{"compound": "Hf2NiC", "space_group": "Cmcm", "system": "(001) surface, 6.7 Å film", "method": "BLYP", "workfunction [eV]": 2.78}
{"compound": "Sr₂Ga₂Ge", "space_group": "No. 12", "system": "neutral krypton in an interstitial position, calculated in a cell of 30 atoms", "method": "r2SCAN", "DOS within ~0.4 eV of EF [states/eV per atom]": 0.353}
{"compound": "AuInSb", "space_group": "No. 216", "system": "neutral antisite antimony on the gold sublattice, calculated in a cell of 48 atoms", "method": "PBEsol", "DOS within ~0.4 eV of EF [states/eV per atom]": 0.487}
{"compound": "BeAl2SiN4", "space_group": "I-42m", "system": "Pb substituting for Al, 1 in 16", "method": "r2SCAN", "unit-cell edge length a [angstrom]": 4.253, "lattice parameter c [angstrom]": 8.519, "mean distance between the dopant and its 4 nearest neighbours [angstrom]": 2.193, "ΔV_atom/V_atom [%]": 2.413}
{"compound": "Ca₂Sc₂Sb₂P(100) surface", "space_group": "No. 139", "system": "d_slab = 4.8 Å", "method": "r2SCAN+SOC", "workfunction [eV]": 2.88}
{"compound": "Heusler DyPd₂Sn(110) surface", "system": "d_slab = 7.1 Å", "method": "PBEsol", "surface energy per unit area [J m-2]": 1.00}
{"compound": "Ta₂Pd₄Au₃", "space_group": "No. 12", "method": "r2SCAN", "volume [Å³/atom]": 16.0}
{"compound": "SnWO5", "space_group": "C2", "system": "Bi substituting for Sn, 1 in 4", "method": "PBEsol", "theoretical largest gap near EF [eV]": 1.069, "theoretical ε(lowest unoccupied) − ε(highest occupied) [eV]": 0.000}
{"compound": "Pb₅SnS₂Te₄", "space_group": "No. 6", "system": "neutral antisite sulfur on the tellurium sublattice (site 1 of 4), 24-atom supercell, referenced to the pure elements", "method": "SevenNet-0 (machine-learned potential)", "formation energy E_f [eV]": -0.12}
{"compound": "Mn₂FePtNi₂", "space_group": "No. 99", "method": "PET-OMat-S (machine-learned potential)", "remark": "without LO-TO splitting", "highest phonon wavenumber at q = 0 (without LO–TO splitting) [1/cm]": 250}
{"compound": "LiIrBi₂O₆", "space_group": "No. 146", "method": "LDA", "DOS within ~0.4 eV of EF [states/eV per atom]": 0.464}
{"compound": "Co₅NiPt₂", "space_group": "No. 38", "method": "EAM (force field)", "Co₅Pt₃–Co₅Ni₃ mixing energy (Cmmm endmembers as reference) [meV/atom]": -11.90}
{"compound": "KGeF₂Cl", "space_group": "No. 11", "method": "vdW-DF2", "theoretical minimum direct band gap [eV]": 3.859}
{"compound": "Mg4Ce2PtCu", "space_group": "Amm2", "method": "PBEsol+SOC", "theoretical bandgap energy [eV]": 0.00}
{"compound": "ordered Zr₀.₅Ti₀.₅MoC₂(010) surface", "space_group": "No. 12", "system": "d_slab = 4.6 Å", "method": "PBEsol", "surface energy per unit area [J m-2]": 3.19}
{"compound": "SiTe2", "system": "sheet", "method": "r2SCAN", "theoretical largest gap near EF [eV]": 1.782, "theoretical ε(lowest unoccupied) − ε(highest occupied) [eV]": 1.782}
{"compound": "V₂In(110) surface", "space_group": "No. 139", "system": "d_slab = 4.5 Å", "method": "r2SCAN", "workfunction [eV]": 4.58}
{"compound": "Ga₇P₄AsSb₂", "space_group": "No. 8", "system": "neutral gallium monovacancy (site 3 of 7), 28-atom supercell, referenced to the pure elements", "method": "r2SCAN", "formation energy E_f [eV]": 3.27}
{"compound": "Pt₉ZnSn₂", "space_group": "No. 123", "system": "neutral platinum monovacancy (site 3 of 4), 24-atom supercell, referenced to the pure elements", "method": "r2SCAN", "formation energy E_f [eV]": 0.97}
{"compound": "BiCoO₃ (bismuth cobaltite)", "space_group": "No. 62", "system": "(001) surface plane, d_slab = 10.6 Å", "method": "LDA", "workfunction [eV]": 4.59}
{"compound": "cubic dicalcium stannide(311) surface", "system": "d_slab = 11.3 Å", "method": "r2SCAN", "average nearest-neighbor distance ⟨dNN⟩ [angstrom]": 3.076, "distance between the top and bottom atomic planes of the slab [angstrom]": 9.769, "shortest interatomic distance [angstrom]": 2.933}
{"compound": "Y3AuZn2AlGa2", "space_group": "Amm2", "method": "MACE-MPA-0 (machine-learned potential)", "polycrystalline shear modulus in the Voigt-Reuss-Hill approximation [GPa]": 42.18, "aggregate Young's modulus Y (VRH) [GPa]": 107.4, "maximum phonon frequency at Γ (simulation cell) [1/cm]": 224.9, "Y₃AuZn₂Al₃–Y₃AuZn₂Ga₃ mixing energy (P6̄2m endmembers as reference) [meV/atom]": -1.079, "Poisson's ratio νH in the Hill approximation": 0.274, "isotropic aggregate VP [km s⁻¹]": 4.455}
{"compound": "Li₂MgCoF₆", "space_group": "No. 146", "system": "neutral lithium monovacancy (3-fold site), calculated in a cell of 40 atoms", "method": "r2SCAN", "mean radial displacement of the defect's first coordination shell (positive outward) [angstrom]": 0.167, "maximum host-atom displacement [angstrom]": 0.168}
{"compound": "BaMgAg₂In₂", "space_group": "No. 12", "method": "r2SCAN", "unit-cell edge length a [angstrom]": 8.262, "b [angstrom]": 4.770, "lattice parameter c [angstrom]": 8.112}
{"compound": "Sn2PtS6", "space_group": "R-3", "method": "rev-vdW-DF2", "volume [Å³/atom]": 21.7}
{"compound": "Ni₃PdB₂", "space_group": "No. 6", "method": "r2SCAN", "remark": "doubtful: the cell and its end members may not have kept one structure", "Pd₂B–Ni₂B mixing energy (Pnnm endmembers as reference) [meV/atom]": 67.07}
{"compound": "TaIr2Cu", "space_group": "I4/mmm", "method": "PET-MAD-S 1.6 (machine-learned potential)", "E_form [eV atom⁻¹]": -0.50}
{"compound": "In7As2Sb5", "space_group": "P1", "system": "neutral Sb interstitial, 42-atom cell", "method": "HSE06", "remark": "doubtful", "net μ_spin per cell [μB]": 1}
{"compound": "Sr₂In₇Ge", "space_group": "No. 115", "system": "neutral indium monovacancy (site 3 of 5), 30-atom supercell, referenced to the pure elements", "method": "SG4", "remark": "doubtful: it includes the strain energy of another functional's geometry", "formation energy E_f [eV]": 0.14}
{"compound": "ScAg₂CoF₇", "space_group": "No. 74", "method": "HSE06", "remark": "not the ground state; doubtful: the result may owe much to the strain of another method's geometry", "theoretical largest gap near EF [eV]": 2.775, "theoretical ε(lowest unoccupied) − ε(highest occupied) [eV]": 2.775}
{"compound": "Ti₂CO", "system": "(110)-oriented film, thickness ≈ 8 Å", "method": "rev-vdW-DF2", "DOS within ~0.2 eV of EF [states/eV per atom]": 0.491}
{"compound": "TaMoN", "space_group": "P4/nmm", "method": "LDA", "DOS within ~0.4 eV of EF [states/eV per atom]": 0.290}